First-principles data

- CeS4Zr (space group P4/mmm), superlattice with 1/1 periodicity: LAK 50th-percentile optical transition energy 3.034 eV
- Mg2C3 (space group C2/m): DFT-HSE06 50th-percentile optical transition energy 5.112 eV